Formula & Space group & Theory & Density of states within about 0.4 eV of the Fermi energy [states/eV per atom] \\
\hline
Ca3RhZn3 & P-1, No. 2 & rev-vdW-DF2 & 0.602 \\
CaAuAgIn & F-43m, No. 216 & DFT-HSE06 & 0.330 \\